Calculated properties

CHCCH(O)CHCCH/Rh(100) was studied in rev-vdW-DF2, where its shortest bond from adsorbate C to surface Rh equals 2.01 Å, its shortest bond from adsorbate O to surface Rh equals 2.09 Å, its longest C-C bond length within the adsorbate equals 1.53 Å and its C-O bond length within the adsorbate equals 1.47 Å.